First-principles data

With r²SCAN, we obtain for a free-standing 0.46 nm diameter [110] nanowire of Pt2Si in I4/mmm (6 atoms per repeat, as Pt4Si2, in a competing spin state with moments of up to 0.04 μB that sum to 0.18 μB) (remark: partly reconstructed from the ideal cut) an energy per 6-atom cell relative to the nonmagnetic state of -0.005 eV.